Calculated properties

With rigid-ion Morse (force field), we obtain for orthorhombic Ti2GeO6 (space group No. 21) an isotropic shear modulus μ (Hill approximation) of 18.57 GPa, a Young's modulus E in the Hill approximation of 52.39 GPa, a highest phonon frequency at q = 0 for the cell used in the calculation of 1006 cm-1, a Poisson's ratio (Voigt–Reuss–Hill average) of 0.411, a longitudinal sound speed in the polycrystalline material of 6.813 km/s and a polycrystalline shear wave velocity of 2.652 km/s. Calculations on a Co_Pt center (next to 4 Mg and 8 Pt) in tetragonal MgPt6Bi (space group No. 123) (1 out of 24) with PBEsol yield an average DOS within approximately ±0.4 eV of the Fermi level of 0.549 states/eV per atom, a degree of spin polarisation around EF of -14.88 %, a total magnetization of the cell of 2.698 μ_B and a largest atomic spin magnetic moment of 1.810 μ_B. Calculations on monoclinic Y3Au2Ge4 (space group No. 12) with HSE06 (remark: doubtful: it includes the strain energy of another functional's geometry) yield a formation enthalpy of -0.82 eV atom⁻¹. Calculations on W4Mo (space group I4/m) with HSE06 yield a calculated band gap of 0.00 eV. With HSE06, we obtain for a hexagonal MoRuGe(11-20) slab (space group No. 187) (4.2 Å thick film) an E_vac − EF of 4.50 eV. Calculations on a Ga_Au center in tetragonal Ba2LaAu (space group No. 99) (1 out of 8) with r2SCAN yield an average DOS within approximately ±0.4 eV of the Fermi level of 1.188 states/eV per atom. Calculations on a B_C center in hexagonal Hf4C2SbTe (space group No. 187) (1 out of 8) with PBEsol yield a ΔE_sub of 0.44 eV. Calculations on a neutral V_O center in hexagonal KAs4O6Br (space group No. 191) (36-atom supercell) with RS-DDH yield a calculated maximum gap around the Fermi energy of 3.943 eV and a calculated energy gap between occupied and unoccupied states of 3.943 eV.